DFT (PBEsol) gives Fe5PtNi4 (P4/mmm) a density of states N(E) averaged over approximately E_F ± 0.2 eV of 0.652 states/eV per atom, a spin polarization near the Fermi level of -44.23 %, a polycrystalline shear modulus in the Voigt-Reuss-Hill approximation of 107.5 GPa, a VRH-averaged elastic modulus E of 277.4 GPa, a c11 of 420.4 GPa and a c12 of 73.38 GPa.